Relaxed structures from a DFT study of Mg at the Σ9 (114)[1-10] symmetric tilt grain boundary in fcc Rh

They can include metastable forms and reference structures, such as a clean host or a free molecule. Learned potentials proposed many of the starting structures, and made any amorphous part.

A slab (MgRh215, net moment 1.7 μB), relaxed in r2SCAN with the first 32 atoms held:
216
Lattice="10.7498 0 0 5.3749 11.4019 0 0 0 37.09" pbc="T T F"
Rh 3.36 7.096 17.914
Rh 6.048 7.096 17.914
Rh 8.735 7.096 17.914
Rh 11.423 7.096 17.914
Rh 2.017 0.627 18.522
Rh 4.704 0.627 18.522
Rh 7.391 0.627 18.522
Rh 10.079 0.627 18.522
Rh 4.704 5.004 19.015
Rh 7.391 5.004 19.015
Rh 10.079 5.004 19.015
Rh 12.767 5.004 19.015
Rh 4.704 8.548 19.587
Rh 7.391 8.548 19.587
Rh 10.079 8.548 19.587
Rh 12.767 8.548 19.587
Rh 3.36 2.859 19.709
Rh 6.048 2.859 19.709
Rh 8.735 2.859 19.709
Rh 11.423 2.859 19.709
Rh 6.048 10.693 20.263
Rh 8.735 10.693 20.263
Rh 11.423 10.693 20.263
Rh 14.11 10.693 20.263
Rh 3.36 6.315 20.772
Rh 6.048 6.315 20.772
Rh 8.735 6.315 20.772
Rh 11.423 6.315 20.772
Rh 2.017 1.376 21.355
Rh 4.704 1.376 21.355
Rh 7.391 1.376 21.355
Rh 10.079 1.376 21.355
Rh 3.35 5.977 6.503
Rh 6.048 5.965 6.505
Rh 8.746 5.977 6.503
Rh 11.423 6.074 6.483
Mg 11.423 3.273 7.085
Rh 3.429 3.235 7.383
Rh 6.048 3.225 7.388
Rh 8.666 3.233 7.383
Rh 4.712 7.899 7.701
Rh 7.383 7.9 7.701
Rh 10.062 7.915 7.713
Rh 12.783 7.915 7.713
Rh 2.018 0.803 7.979
Rh 10.077 0.803 7.978
Rh 4.694 0.886 7.964
Rh 7.402 0.886 7.964
Rh 4.7 5.329 8.579
Rh 7.397 5.329 8.578
Rh 10.083 5.312 8.554
Rh 12.763 5.311 8.554
Rh 6.048 9.928 8.897
Rh 8.736 9.932 8.898
Rh 11.423 9.916 8.905
Rh 14.11 9.931 8.899
Rh 1.992 2.844 9.532
Rh 10.105 2.844 9.532
Rh 4.694 2.855 9.587
Rh 7.402 2.855 9.588
Rh 6.048 7.315 9.901
Rh 8.732 7.331 9.901
Rh 11.423 7.317 9.896
Rh 14.115 7.332 9.901
Rh 2.014 0.318 10.44
Rh 4.704 0.314 10.428
Rh 7.393 0.314 10.428
Rh 10.082 0.318 10.44
Rh 3.348 4.77 10.795
Rh 6.048 4.774 10.801
Rh 8.748 4.77 10.795
Rh 11.423 4.768 10.777
Rh 4.704 9.204 11.228
Rh 7.394 9.204 11.228
Rh 10.081 9.211 11.223
Rh 12.766 9.212 11.223
Rh 11.423 2.239 11.743
Rh 3.362 2.223 11.762
Rh 6.048 2.225 11.755
Rh 8.734 2.223 11.762
Rh 4.703 6.684 12.116
Rh 7.394 6.684 12.116
Rh 10.081 6.687 12.114
Rh 12.765 6.687 12.113
Rh 6.048 11.078 12.636
Rh 8.734 11.077 12.64
Rh 11.423 11.079 12.64
Rh 14.112 11.076 12.64
Rh 2.017 4.152 13.036
Rh 4.705 4.156 13.036
Rh 7.392 4.155 13.036
Rh 10.08 4.152 13.036
Rh 6.048 8.589 13.507
Rh 8.738 8.588 13.508
Rh 11.423 8.59 13.507
Rh 14.109 8.588 13.508
Rh 2.013 1.559 13.975
Rh 4.697 1.564 13.967
Rh 7.399 1.563 13.966
Rh 10.082 1.559 13.975
Rh 11.422 6.079 14.349
Rh 3.36 6.081 14.35
Rh 6.048 6.082 14.354
Rh 8.735 6.081 14.35
Rh 7.392 10.459 14.947
Rh 10.08 10.46 14.947
Rh 12.767 10.46 14.948
Rh 15.455 10.459 14.947
Rh 3.359 3.479 15.216
Rh 6.048 3.476 15.214
Rh 8.737 3.479 15.216
Rh 11.423 3.477 15.215
Rh 4.704 7.988 15.786
Rh 7.391 7.988 15.786
Rh 10.079 7.988 15.784
Rh 12.766 7.988 15.784
Rh 0.673 0.943 16.235
Rh 3.361 0.944 16.234
Rh 6.048 0.946 16.224
Rh 8.735 0.944 16.234
Rh 4.704 5.368 16.479
Rh 7.391 5.368 16.479
Rh 10.08 5.37 16.478
Rh 12.765 5.37 16.478
Rh 2.017 2.935 17.414
Rh 4.704 2.935 17.412
Rh 7.392 2.935 17.412
Rh 10.079 2.935 17.414
Rh 6.047 9.839 17.381
Rh 8.735 9.836 17.385
Rh 11.422 9.841 17.383
Rh 14.109 9.836 17.386
Rh 2.016 4.139 21.918
Rh 4.703 4.139 21.918
Rh 7.391 4.139 21.918
Rh 10.078 4.139 21.918
Rh 6.048 8.629 21.875
Rh 8.735 8.629 21.875
Rh 11.423 8.628 21.876
Rh 14.11 8.629 21.876
Rh 6.047 11.062 22.809
Rh 8.735 11.062 22.809
Rh 11.422 11.061 22.809
Rh 14.109 11.062 22.809
Rh 4.704 6.648 23.067
Rh 7.391 6.648 23.067
Rh 10.079 6.648 23.067
Rh 12.766 6.648 23.067
Rh 3.36 2.279 23.474
Rh 6.048 2.279 23.474
Rh 8.735 2.279 23.473
Rh 11.422 2.279 23.473
Rh 4.704 9.17 24.077
Rh 7.391 9.17 24.077
Rh 10.079 9.17 24.077
Rh 12.766 9.17 24.077
Rh 3.361 4.753 24.35
Rh 6.048 4.753 24.35
Rh 8.735 4.753 24.35
Rh 11.423 4.753 24.35
Rh 2.016 0.363 24.935
Rh 4.704 0.363 24.935
Rh 7.391 0.363 24.935
Rh 10.079 0.363 24.935
Rh 6.048 7.27 25.341
Rh 8.735 7.27 25.341
Rh 11.422 7.27 25.341
Rh 14.11 7.27 25.341
Rh 2.016 2.875 25.753
Rh 4.704 2.875 25.753
Rh 7.391 2.875 25.753
Rh 10.079 2.875 25.753
Rh 6.047 9.843 26.273
Rh 8.735 9.843 26.273
Rh 11.422 9.843 26.273
Rh 14.11 9.843 26.273
Rh 4.704 5.375 26.63
Rh 7.391 5.375 26.63
Rh 10.078 5.375 26.63
Rh 12.766 5.375 26.63
Rh 0.673 0.959 27.148
Rh 3.36 0.959 27.148
Rh 6.048 0.959 27.148
Rh 8.735 0.959 27.148
Rh 4.703 7.888 27.569
Rh 7.39 7.888 27.569
Rh 10.078 7.888 27.569
Rh 12.765 7.888 27.569
Rh 3.36 3.464 27.984
Rh 6.047 3.464 27.984
Rh 8.735 3.464 27.984
Rh 11.422 3.464 27.984
Rh 7.392 10.46 28.474
Rh 10.079 10.46 28.474
Rh 12.767 10.46 28.474
Rh 15.454 10.46 28.474
Rh 3.36 6.038 28.925
Rh 6.048 6.038 28.925
Rh 8.735 6.038 28.925
Rh 11.423 6.038 28.925
Rh 2.017 1.624 29.427
Rh 4.705 1.624 29.427
Rh 7.392 1.624 29.427
Rh 10.08 1.624 29.427
Rh 6.048 8.569 29.725
Rh 8.736 8.569 29.725
Rh 11.423 8.569 29.725
Rh 14.11 8.569 29.725
Rh 2.017 4.142 30.102
Rh 4.704 4.142 30.102
Rh 7.391 4.142 30.102
Rh 10.079 4.142 30.102
Rh 6.048 11.108 30.59
Rh 8.735 11.108 30.59
Rh 11.423 11.108 30.59
Rh 14.11 11.108 30.59

A slab (MgRh215, net moment 2.1 μB), relaxed in r2SCAN with the first 32 atoms held:
216
Lattice="10.7498 0 0 5.3749 11.4019 0 0 0 37.09" pbc="T T F"
Rh 3.36 7.096 17.914
Rh 6.048 7.096 17.914
Rh 8.735 7.096 17.914
Rh 11.423 7.096 17.914
Rh 2.017 0.627 18.522
Rh 4.704 0.627 18.522
Rh 7.391 0.627 18.522
Rh 10.079 0.627 18.522
Rh 4.704 5.004 19.015
Rh 7.391 5.004 19.015
Rh 10.079 5.004 19.015
Rh 12.767 5.004 19.015
Rh 4.704 8.548 19.587
Rh 7.391 8.548 19.587
Rh 10.079 8.548 19.587
Rh 12.767 8.548 19.587
Rh 3.36 2.859 19.709
Rh 6.048 2.859 19.709
Rh 8.735 2.859 19.709
Rh 11.423 2.859 19.709
Rh 6.048 10.693 20.263
Rh 8.735 10.693 20.263
Rh 11.423 10.693 20.263
Rh 14.11 10.693 20.263
Rh 3.36 6.315 20.772
Rh 6.048 6.315 20.772
Rh 8.735 6.315 20.772
Rh 11.423 6.315 20.772
Rh 2.017 1.376 21.355
Rh 4.704 1.376 21.355
Rh 7.391 1.376 21.355
Rh 10.079 1.376 21.355
Mg 11.423 5.846 6.271
Rh 3.451 5.979 6.493
Rh 6.048 5.979 6.518
Rh 8.646 5.979 6.493
Rh 11.423 3.147 7.403
Rh 6.048 3.247 7.391
Rh 3.357 3.257 7.386
Rh 8.739 3.256 7.385
Rh 4.695 7.917 7.716
Rh 7.4 7.918 7.716
Rh 10.074 7.902 7.704
Rh 12.772 7.903 7.704
Rh 2.031 0.865 7.958
Rh 4.708 0.887 7.964
Rh 7.388 0.886 7.964
Rh 10.064 0.865 7.958
Rh 10.095 5.327 8.54
Rh 12.751 5.327 8.539
Rh 4.691 5.33 8.598
Rh 7.405 5.33 8.597
Rh 6.048 9.938 8.885
Rh 8.736 9.936 8.898
Rh 11.423 9.914 8.877
Rh 14.111 9.936 8.898
Rh 2.023 2.857 9.57
Rh 4.706 2.857 9.577
Rh 7.391 2.857 9.577
Rh 10.074 2.857 9.57
Rh 6.048 7.318 9.902
Rh 8.742 7.311 9.898
Rh 11.423 7.305 9.868
Rh 14.105 7.311 9.898
Rh 2.021 0.305 10.419
Rh 4.708 0.312 10.424
Rh 7.388 0.312 10.424
Rh 10.075 0.305 10.419
Rh 3.365 4.772 10.822
Rh 6.048 4.779 10.808
Rh 8.732 4.772 10.821
Rh 11.423 4.776 10.794
Rh 4.704 9.209 11.22
Rh 7.393 9.208 11.22
Rh 10.081 9.208 11.217
Rh 12.766 9.208 11.217
Rh 11.423 2.226 11.744
Rh 3.359 2.221 11.754
Rh 6.048 2.223 11.758
Rh 8.737 2.22 11.754
Rh 4.702 6.694 12.119
Rh 7.395 6.695 12.12
Rh 10.084 6.689 12.115
Rh 12.762 6.689 12.115
Rh 6.048 11.081 12.632
Rh 8.736 11.079 12.637
Rh 11.423 11.079 12.636
Rh 14.109 11.079 12.637
Rh 2.014 4.15 13.039
Rh 10.083 4.15 13.038
Rh 4.699 4.154 13.034
Rh 7.398 4.154 13.034
Rh 6.048 8.591 13.507
Rh 8.737 8.591 13.504
Rh 11.423 8.591 13.504
Rh 14.109 8.591 13.504
Rh 2.016 1.557 13.973
Rh 4.704 1.558 13.976
Rh 7.392 1.558 13.977
Rh 10.08 1.557 13.973
Rh 3.359 6.081 14.351
Rh 6.048 6.08 14.35
Rh 8.736 6.081 14.351
Rh 11.422 6.081 14.352
Rh 7.392 10.46 14.946
Rh 10.08 10.46 14.946
Rh 12.767 10.46 14.946
Rh 15.455 10.46 14.946
Rh 3.36 3.476 15.216
Rh 6.048 3.48 15.209
Rh 8.736 3.476 15.216
Rh 11.423 3.474 15.216
Rh 4.704 7.988 15.783
Rh 7.392 7.988 15.783
Rh 10.079 7.989 15.783
Rh 12.766 7.989 15.783
Rh 0.673 0.944 16.233
Rh 3.361 0.944 16.234
Rh 6.048 0.946 16.233
Rh 8.735 0.944 16.234
Rh 4.703 5.369 16.477
Rh 7.392 5.369 16.477
Rh 10.079 5.369 16.478
Rh 12.766 5.369 16.479
Rh 2.018 2.935 17.415
Rh 4.704 2.936 17.415
Rh 7.392 2.935 17.415
Rh 10.079 2.935 17.415
Rh 6.047 9.838 17.382
Rh 8.735 9.837 17.385
Rh 11.422 9.839 17.381
Rh 14.11 9.837 17.384
Rh 2.016 4.138 21.917
Rh 4.703 4.139 21.918
Rh 7.391 4.139 21.918
Rh 10.078 4.138 21.916
Rh 6.048 8.629 21.876
Rh 8.735 8.629 21.876
Rh 11.423 8.628 21.876
Rh 14.11 8.629 21.876
Rh 6.047 11.061 22.809
Rh 8.735 11.062 22.809
Rh 11.422 11.061 22.809
Rh 14.109 11.062 22.809
Rh 4.704 6.648 23.067
Rh 7.391 6.648 23.067
Rh 10.079 6.648 23.067
Rh 12.766 6.648 23.067
Rh 3.36 2.279 23.474
Rh 6.047 2.279 23.474
Rh 8.735 2.279 23.474
Rh 11.422 2.279 23.474
Rh 4.704 9.17 24.077
Rh 7.391 9.169 24.077
Rh 10.079 9.169 24.077
Rh 12.766 9.17 24.077
Rh 3.361 4.753 24.35
Rh 6.048 4.753 24.351
Rh 8.736 4.753 24.35
Rh 11.423 4.753 24.35
Rh 2.016 0.363 24.935
Rh 4.704 0.363 24.935
Rh 7.391 0.363 24.935
Rh 10.079 0.363 24.935
Rh 6.048 7.27 25.341
Rh 8.735 7.27 25.341
Rh 11.422 7.27 25.341
Rh 14.11 7.27 25.341
Rh 2.016 2.875 25.753
Rh 4.704 2.875 25.753
Rh 7.391 2.875 25.753
Rh 10.079 2.875 25.753
Rh 6.047 9.843 26.273
Rh 8.735 9.843 26.273
Rh 11.422 9.843 26.273
Rh 14.11 9.843 26.273
Rh 4.704 5.375 26.63
Rh 7.391 5.375 26.63
Rh 10.078 5.375 26.63
Rh 12.766 5.375 26.63
Rh 0.673 0.959 27.148
Rh 3.36 0.959 27.148
Rh 6.048 0.959 27.148
Rh 8.735 0.959 27.148
Rh 4.703 7.888 27.569
Rh 7.39 7.888 27.569
Rh 10.078 7.888 27.569
Rh 12.765 7.888 27.569
Rh 3.36 3.464 27.984
Rh 6.047 3.464 27.984
Rh 8.735 3.464 27.984
Rh 11.422 3.464 27.984
Rh 7.392 10.46 28.474
Rh 10.079 10.46 28.474
Rh 12.767 10.46 28.474
Rh 15.454 10.46 28.474
Rh 3.36 6.038 28.925
Rh 6.048 6.038 28.925
Rh 8.735 6.038 28.925
Rh 11.423 6.038 28.925
Rh 2.017 1.624 29.427
Rh 4.705 1.623 29.427
Rh 7.392 1.624 29.427
Rh 10.079 1.624 29.427
Rh 6.048 8.568 29.725
Rh 8.736 8.568 29.725
Rh 11.423 8.568 29.725
Rh 14.11 8.568 29.725
Rh 2.017 4.142 30.102
Rh 4.704 4.142 30.102
Rh 7.391 4.142 30.102
Rh 10.079 4.142 30.102
Rh 6.048 11.108 30.59
Rh 8.735 11.108 30.59
Rh 11.423 11.108 30.59
Rh 14.11 11.108 30.59

A slab (MgRh215, net moment 4 μB), relaxed in r2SCAN with the first 32 atoms held:
216
Lattice="10.7498 0 0 5.3749 11.4019 0 0 0 37.09" pbc="T T F"
Rh 3.36 7.096 17.914
Rh 6.048 7.096 17.914
Rh 8.735 7.096 17.914
Rh 11.423 7.096 17.914
Rh 2.017 0.627 18.522
Rh 4.704 0.627 18.522
Rh 7.391 0.627 18.522
Rh 10.079 0.627 18.522
Rh 4.704 5.004 19.015
Rh 7.391 5.004 19.015
Rh 10.079 5.004 19.015
Rh 12.767 5.004 19.015
Rh 4.704 8.548 19.587
Rh 7.391 8.548 19.587
Rh 10.079 8.548 19.587
Rh 12.767 8.548 19.587
Rh 3.36 2.859 19.709
Rh 6.048 2.859 19.709
Rh 8.735 2.859 19.709
Rh 11.423 2.859 19.709
Rh 6.048 10.693 20.263
Rh 8.735 10.693 20.263
Rh 11.423 10.693 20.263
Rh 14.11 10.693 20.263
Rh 3.36 6.315 20.772
Rh 6.048 6.315 20.772
Rh 8.735 6.315 20.772
Rh 11.423 6.315 20.772
Rh 2.017 1.376 21.355
Rh 4.704 1.376 21.355
Rh 7.391 1.376 21.355
Rh 10.079 1.376 21.355
Rh 3.361 5.948 6.501
Rh 6.048 5.948 6.501
Rh 8.736 5.948 6.501
Rh 11.423 5.948 6.501
Rh 3.361 3.236 7.384
Rh 6.048 3.237 7.384
Rh 8.735 3.237 7.384
Rh 11.423 3.237 7.384
Rh 4.704 7.885 7.697
Rh 7.391 7.885 7.697
Rh 10.079 7.885 7.697
Rh 12.766 7.885 7.697
Rh 2.017 0.885 7.956
Rh 4.705 0.885 7.956
Rh 7.392 0.884 7.956
Rh 10.079 0.884 7.956
Rh 4.705 5.325 8.582
Rh 7.392 5.325 8.582
Rh 10.08 5.325 8.582
Rh 12.767 5.325 8.581
Rh 6.048 9.921 8.886
Rh 8.736 9.921 8.886
Rh 11.423 9.921 8.886
Rh 14.111 9.921 8.886
Rh 2.017 2.854 9.573
Rh 4.705 2.854 9.573
Rh 7.392 2.854 9.573
Rh 10.079 2.854 9.573
Rh 6.049 7.318 9.898
Rh 8.736 7.318 9.898
Rh 11.424 7.318 9.898
Rh 14.111 7.318 9.898
Rh 2.017 0.31 10.415
Rh 4.704 0.31 10.415
Rh 7.392 0.31 10.415
Rh 10.079 0.31 10.415
Rh 3.361 4.776 10.811
Rh 6.048 4.776 10.811
Rh 8.736 4.776 10.811
Rh 11.423 4.776 10.811
Rh 4.705 9.211 11.216
Rh 7.393 9.212 11.216
Rh 10.08 9.212 11.216
Rh 12.767 9.211 11.216
Rh 3.361 2.223 11.753
Rh 6.048 2.223 11.753
Rh 8.736 2.222 11.753
Rh 11.423 2.222 11.753
Rh 4.705 6.69 12.119
Rh 7.392 6.69 12.119
Rh 10.079 6.69 12.119
Rh 12.767 6.69 12.119
Rh 6.048 11.08 12.632
Rh 8.736 11.08 12.632
Rh 11.423 11.08 12.633
Rh 14.11 11.08 12.633
Rh 2.017 4.149 13.04
Rh 4.705 4.149 13.04
Rh 7.392 4.149 13.04
Rh 10.079 4.149 13.04
Rh 6.048 8.592 13.503
Rh 8.736 8.592 13.503
Rh 11.423 8.592 13.503
Rh 14.111 8.592 13.503
Rh 2.017 1.558 13.975
Rh 4.704 1.558 13.975
Rh 7.392 1.558 13.975
Rh 10.079 1.558 13.975
Rh 3.36 6.08 14.351
Rh 6.048 6.081 14.351
Rh 8.735 6.081 14.351
Rh 11.422 6.08 14.351
Rh 7.393 10.46 14.943
Rh 10.08 10.46 14.943
Rh 12.767 10.46 14.944
Rh 15.455 10.46 14.943
Rh 3.361 3.476 15.217
Rh 6.048 3.476 15.217
Rh 8.736 3.476 15.217
Rh 11.423 3.476 15.217
Rh 4.704 7.988 15.782
Rh 7.391 7.988 15.782
Rh 10.079 7.988 15.782
Rh 12.766 7.988 15.782
Rh 0.673 0.943 16.233
Rh 3.361 0.943 16.233
Rh 6.048 0.943 16.234
Rh 8.736 0.943 16.234
Rh 4.704 5.368 16.479
Rh 7.391 5.368 16.479
Rh 10.079 5.368 16.479
Rh 12.766 5.368 16.479
Rh 2.017 2.934 17.414
Rh 4.705 2.935 17.415
Rh 7.392 2.934 17.414
Rh 10.079 2.935 17.415
Rh 6.047 9.837 17.381
Rh 8.735 9.837 17.381
Rh 11.422 9.836 17.378
Rh 14.109 9.836 17.378
Rh 2.016 4.137 21.917
Rh 4.704 4.137 21.918
Rh 7.391 4.141 21.913
Rh 10.078 4.138 21.919
Rh 6.048 8.628 21.876
Rh 8.735 8.629 21.876
Rh 11.423 8.629 21.875
Rh 14.111 8.629 21.876
Rh 6.049 11.062 22.808
Rh 8.733 11.061 22.809
Rh 11.417 11.064 22.811
Rh 14.114 11.064 22.811
Rh 4.703 6.645 23.063
Rh 7.391 6.649 23.067
Rh 10.079 6.645 23.063
Rh 12.766 6.645 23.066
Rh 3.36 2.278 23.477
Rh 6.049 2.282 23.474
Rh 8.734 2.283 23.474
Rh 11.423 2.278 23.477
Rh 4.706 9.165 24.075
Rh 7.391 9.171 24.081
Rh 10.077 9.165 24.075
Rh 12.766 9.169 24.076
Rh 6.05 4.752 24.347
Rh 8.734 4.752 24.347
Rh 3.36 4.749 24.352
Rh 11.424 4.749 24.352
Rh 2.017 0.369 24.939
Rh 4.711 0.363 24.925
Rh 7.392 0.363 24.933
Rh 10.072 0.363 24.924
Rh 6.045 7.264 25.338
Rh 8.738 7.264 25.338
Rh 11.422 7.269 25.335
Rh 14.11 7.269 25.335
Rh 2.016 2.874 25.777
Rh 4.701 2.874 25.759
Rh 7.391 2.871 25.762
Rh 10.081 2.874 25.759
Rh 11.419 9.848 26.27
Rh 14.113 9.848 26.27
Rh 6.052 9.851 26.271
Rh 8.73 9.85 26.271
Rh 4.709 5.373 26.623
Rh 7.391 5.372 26.632
Rh 10.074 5.373 26.623
Rh 12.766 5.377 26.627
Rh 6.042 0.957 27.139
Rh 8.74 0.957 27.139
Rh 0.682 0.967 27.161
Rh 3.35 0.967 27.16
Rh 4.704 7.896 27.552
Rh 7.391 7.888 27.564
Rh 10.077 7.896 27.552
Rh 12.765 7.896 27.558
Rh 3.358 3.466 28.007
Rh 6.042 3.454 27.994
Rh 8.741 3.454 27.994
Rh 11.424 3.466 28.007
Rh 7.392 10.484 28.487
Rh 10.064 10.47 28.474
Rh 12.766 10.465 28.469
Rh 15.469 10.469 28.474
Rh 6.052 6.035 28.918
Rh 8.731 6.036 28.918
Rh 3.38 6.061 28.896
Rh 11.403 6.06 28.896
Rh 4.732 1.589 29.419
Rh 7.392 1.616 29.445
Rh 10.052 1.588 29.419
Mg 2.017 1.68 29.664
Rh 6.052 8.547 29.714
Rh 8.732 8.547 29.715
Rh 11.421 8.575 29.713
Rh 14.112 8.575 29.713
Rh 4.688 4.149 30.101
Rh 7.392 4.146 30.097
Rh 10.096 4.149 30.102
Rh 12.767 4.293 30.13
Rh 6.045 11.006 30.641
Rh 8.738 11.005 30.642
Rh 11.422 11.087 30.6
Rh 14.11 11.087 30.6

A slab (MgRh215), relaxed in r2SCAN with the first 32 atoms held:
216
Lattice="10.7498 0 0 5.3749 11.4019 0 0 0 37.09" pbc="T T F"
Rh 3.36 7.096 17.914
Rh 6.048 7.096 17.914
Rh 8.735 7.096 17.914
Rh 11.423 7.096 17.914
Rh 2.017 0.627 18.522
Rh 4.704 0.627 18.522
Rh 7.391 0.627 18.522
Rh 10.079 0.627 18.522
Rh 4.704 5.004 19.015
Rh 7.391 5.004 19.015
Rh 10.079 5.004 19.015
Rh 12.767 5.004 19.015
Rh 4.704 8.548 19.587
Rh 7.391 8.548 19.587
Rh 10.079 8.548 19.587
Rh 12.767 8.548 19.587
Rh 3.36 2.859 19.709
Rh 6.048 2.859 19.709
Rh 8.735 2.859 19.709
Rh 11.423 2.859 19.709
Rh 6.048 10.693 20.263
Rh 8.735 10.693 20.263
Rh 11.423 10.693 20.263
Rh 14.11 10.693 20.263
Rh 3.36 6.315 20.772
Rh 6.048 6.315 20.772
Rh 8.735 6.315 20.772
Rh 11.423 6.315 20.772
Rh 2.017 1.376 21.355
Rh 4.704 1.376 21.355
Rh 7.391 1.376 21.355
Rh 10.079 1.376 21.355
Rh 3.361 5.936 6.495
Rh 6.05 5.937 6.492
Rh 8.736 5.945 6.506
Rh 11.422 5.938 6.492
Rh 3.36 3.225 7.382
Rh 6.039 3.194 7.381
Rh 8.735 3.212 7.381
Rh 11.431 3.193 7.381
Rh 4.703 7.872 7.686
Rh 7.387 7.88 7.685
Rh 10.082 7.88 7.685
Rh 12.767 7.873 7.686
Rh 2.011 0.888 7.949
Rh 4.709 0.889 7.949
Rh 7.395 0.872 7.96
Rh 10.074 0.872 7.96
Rh 4.706 5.317 8.572
Rh 7.39 5.307 8.567
Rh 10.082 5.306 8.566
Rh 12.765 5.317 8.572
Rh 6.057 9.903 8.89
Rh 11.415 9.903 8.89
Rh 14.111 9.909 8.892
Rh 8.736 9.956 8.857
Rh 2.017 2.862 9.577
Rh 4.705 2.862 9.577
Rh 7.389 2.853 9.573
Rh 10.083 2.853 9.573
Rh 6.021 7.328 9.886
Mg 8.736 7.316 9.857
Rh 11.45 7.329 9.885
Rh 14.111 7.314 9.897
Rh 2.017 0.312 10.411
Rh 4.705 0.312 10.411
Rh 7.392 0.303 10.418
Rh 10.08 0.303 10.418
Rh 3.361 4.78 10.81
Rh 6.06 4.789 10.805
Rh 8.736 4.759 10.812
Rh 11.411 4.79 10.805
Rh 4.708 9.211 11.224
Rh 7.388 9.22 11.219
Rh 10.084 9.219 11.219
Rh 12.764 9.211 11.224
Rh 3.361 2.217 11.75
Rh 6.049 2.223 11.751
Rh 8.736 2.205 11.755
Rh 11.422 2.224 11.751
Rh 4.704 6.691 12.119
Rh 7.383 6.687 12.129
Rh 10.088 6.687 12.13
Rh 12.767 6.691 12.119
Rh 6.042 11.09 12.644
Rh 8.736 11.079 12.626
Rh 11.429 11.09 12.643
Rh 14.11 11.084 12.635
Rh 2.015 4.149 13.037
Rh 4.706 4.149 13.037
Rh 7.394 4.149 13.036
Rh 10.077 4.149 13.036
Rh 6.049 8.594 13.501
Rh 8.735 8.584 13.478
Rh 11.422 8.594 13.501
Rh 14.111 8.594 13.501
Rh 2.019 1.561 13.976
Rh 4.702 1.561 13.976
Rh 7.386 1.553 13.977
Rh 10.085 1.553 13.977
Rh 8.735 6.079 14.348
Rh 3.36 6.08 14.353
Rh 6.038 6.078 14.357
Rh 11.432 6.079 14.357
Rh 7.393 10.459 14.941
Rh 10.079 10.458 14.941
Rh 12.768 10.459 14.95
Rh 15.453 10.459 14.95
Rh 3.361 3.476 15.216
Rh 6.049 3.474 15.217
Rh 8.735 3.474 15.212
Rh 11.422 3.474 15.217
Rh 4.704 7.992 15.785
Rh 7.393 7.988 15.779
Rh 10.077 7.987 15.779
Rh 12.767 7.992 15.784
Rh 0.675 0.943 16.236
Rh 3.361 0.942 16.233
Rh 6.046 0.943 16.236
Rh 8.736 0.946 16.234
Rh 4.706 5.372 16.474
Rh 7.392 5.367 16.48
Rh 10.078 5.367 16.48
Rh 12.763 5.372 16.474
Rh 2.018 2.936 17.415
Rh 4.704 2.936 17.415
Rh 7.391 2.934 17.415
Rh 10.08 2.934 17.414
Rh 6.048 9.836 17.382
Rh 8.735 9.836 17.38
Rh 11.422 9.837 17.383
Rh 14.11 9.839 17.383
Rh 2.016 4.139 21.919
Rh 4.703 4.139 21.919
Rh 7.391 4.139 21.918
Rh 10.078 4.139 21.918
Rh 6.048 8.629 21.875
Rh 8.735 8.628 21.876
Rh 11.423 8.629 21.875
Rh 14.11 8.628 21.876
Rh 6.047 11.061 22.809
Rh 8.735 11.061 22.809
Rh 11.422 11.061 22.809
Rh 14.109 11.062 22.809
Rh 4.704 6.648 23.067
Rh 7.391 6.648 23.067
Rh 10.078 6.648 23.067
Rh 12.766 6.648 23.067
Rh 3.36 2.279 23.474
Rh 6.048 2.279 23.474
Rh 8.735 2.279 23.474
Rh 11.422 2.279 23.474
Rh 4.704 9.17 24.077
Rh 7.391 9.169 24.077
Rh 10.079 9.169 24.077
Rh 12.766 9.17 24.077
Rh 3.361 4.753 24.35
Rh 6.048 4.753 24.35
Rh 8.735 4.753 24.35
Rh 11.423 4.753 24.35
Rh 2.016 0.363 24.935
Rh 4.704 0.363 24.935
Rh 7.391 0.363 24.935
Rh 10.079 0.363 24.935
Rh 6.048 7.27 25.341
Rh 8.735 7.27 25.341
Rh 11.422 7.27 25.341
Rh 14.11 7.27 25.341
Rh 2.016 2.875 25.753
Rh 4.704 2.875 25.753
Rh 7.391 2.875 25.753
Rh 10.079 2.875 25.753
Rh 6.047 9.843 26.273
Rh 8.735 9.843 26.273
Rh 11.422 9.843 26.273
Rh 14.11 9.843 26.273
Rh 4.704 5.375 26.63
Rh 7.391 5.375 26.63
Rh 10.078 5.375 26.63
Rh 12.766 5.375 26.63
Rh 0.673 0.959 27.148
Rh 3.36 0.959 27.148
Rh 6.048 0.959 27.148
Rh 8.735 0.959 27.148
Rh 4.703 7.888 27.569
Rh 7.39 7.888 27.569
Rh 10.078 7.888 27.569
Rh 12.765 7.888 27.569
Rh 3.36 3.464 27.984
Rh 6.047 3.464 27.984
Rh 8.735 3.464 27.984
Rh 11.422 3.464 27.984
Rh 7.392 10.46 28.474
Rh 10.079 10.46 28.474
Rh 12.767 10.46 28.474
Rh 15.454 10.46 28.474
Rh 3.36 6.038 28.925
Rh 6.048 6.038 28.925
Rh 8.735 6.038 28.925
Rh 11.423 6.038 28.925
Rh 2.017 1.624 29.427
Rh 4.705 1.624 29.427
Rh 7.392 1.624 29.427
Rh 10.079 1.624 29.427
Rh 6.048 8.568 29.725
Rh 8.736 8.568 29.725
Rh 11.423 8.568 29.725
Rh 14.11 8.568 29.725
Rh 2.017 4.142 30.102
Rh 4.704 4.142 30.102
Rh 7.391 4.142 30.102
Rh 10.079 4.142 30.102
Rh 6.048 11.108 30.59
Rh 8.735 11.108 30.59
Rh 11.423 11.108 30.59
Rh 14.11 11.108 30.59
